POF3* → PF3* + O* on Ru(0001) / r2SCAN+rVV10//rev-vdW-DF2 (remark: the same calculation in rev-vdW-DF2 missed its lab check) / activation energy from the adsorbed reactant 0.02 eV / TS energy vs. gas-phase reactant -1.04 eV
Me2O adsorbed on hydroxylated α-Al2O3(0001), with 15.3 bridging OH per nm², molecular adsorption, coverage 0.73 nm⁻² / rev-vdW-DF2//r2SCAN+rVV10 (remark: not checked against measurements) / adsorption energy E_ads (negative = exothermic) -0.50 eV